- K2V2H3FCl4 (Fmmm): N12 (remark: doubtful: it includes the strain energy of another functional's geometry) energy of mixing from KVF2Cl2 and KVH2Cl2 in the P4/mmm structure 3.310 meV/atom